First-principles data

Q: What does PBEsol give for the neutral As self-interstitial in La6AsP2Se3 (C2/m, No. 12) (36-atom cell, from the pure elements)?
A: The formation energy E_f is 1.85 eV.

Q: What does optB88-vdW give for BiInPt5 (P4/mmm, No. 123)?
A: The N(E) within ~0.4 eV of EF is 0.407 states/eV per atom.

Q: What does PBEsol give for Pt2HfO6 (P-31m, No. 162)?
A: The lowest ω_opt(Γ) (< 0 if imaginary) is 153.4 1/cm.

Q: What does r²SCAN+rVV10 give for the (110) surface of MnNiN2 (I-42d) (4.5 Å film)?
A: The N(E) within ~0.2 eV of EF is 0.558 states/eV per atom.

Q: What does r2SCAN give for a neutral Al monovacancy in AlAuV4C2 (P-6m2, No. 187) (32-atom cell, from the pure elements)?
A: The formation energy E_f is 3.10 eV.

Q: What does HSE06 give for a neutral Zn monovacancy in AlZnCuCa (R3m, No. 160) (32-atom cell, from the pure elements) (remark: doubtful: it includes the strain energy of another functional's geometry)?
A: The formation energy E_f is 0.79 eV.

Task: estimate the HSE06 result for the ordered Ga0.2Al0.8N (100) surface (I-4, No. 82) (7.0 Å film).
Answer: theoretical band gap 1.62 eV

Task: estimate the LDA result for the Co2BaSi2 (100) surface (I4/mmm, No. 139) (7.8 Å film).
Answer: N(E) within ~0.2 eV of EF 1.117 states/eV per atom

Task: estimate the r2SCAN result for the (11-20) surface of IrRh2CoAl4 (R-3m) (4.2 Å film).
Answer: theoretical band gap 0.00 eV

Q: What does PET-OMat-S (machine-learned potential) give for the ZnRhHfSc (110) surface (P4mm, No. 99) (6.9 Å film)?
A: The surface formation energy is 1.41 J/m².

Task: estimate the HISS result for the Pb2K2AsSb (11-20) surface (P3m1, No. 156) (6.6 Å film).
Answer: theoretical band gap 0.80 eV

Task: estimate the optPBE-vdW result for the orthorhombic FeLuO3 (100) surface (11.0 Å film).
Answer: N(E) within ~0.2 eV of EF 0.541 states/eV per atom, near-EF spin polarization -50.05 % and maximum site-projected spin moment 3.349 Bohr magnetons

Task: estimate the PBEsol result for AgPdPtMg (Pmmm, No. 47).
Answer: N(E) within ~0.4 eV of EF 0.436 states/eV per atom

Q: What does TM give for a neutral W monovacancy (next to 6 Nb and 2 W) in W5Nb3 (Im-3m, No. 229) (32-atom cell, Nb-rich) (remark: doubtful: it includes the strain energy of another functional's geometry)?
A: The formation energy E_f is 3.79 eV.

Task: estimate the HSE06 result for CdAgRbSe2 (I-4m2, No. 119).
Answer: Voigt–Reuss–Hill shear modulus 10.43 GPa, Young's modulus (Voigt–Reuss–Hill average) 27.35 GPa, C11 57.98 GPa, C12 9.63 GPa, C13 12.22 GPa and C33 36.36 GPa

Q: What does r2SCAN give for Ti replacing Zr in MoZr2B6 (P6/mmm, No. 191) (1 in 12) (remark: doubtful: the cells may be in different spin or electronic states, so their differences needn't come from the stated change)?
A: The total magnetization of the cell is 0.002 Bohr magnetons.